When a two-dimensional (2D) nanosheet of W2SSe3 (in-plane ε_xx = ε_yy = -0.5%) is calculated with SCAN, the work function is 5.24 eV.
We ran PBEsol+D3 on SnSiO4 (P2, monoclinic) (+1% uniaxial deformation along [010]) and found that its hole mass (harmonic mean over directions) is 4.342 m_e.
We ran Stillinger-Weber (force field) on HgZnSSe (R3m, rhombohedral) and found that its elastic constant C44 is 23.16 GPa.
When CaPbTi2O6 (P4mm) is calculated with HSE06, the calculated band gap is 2.75 eV.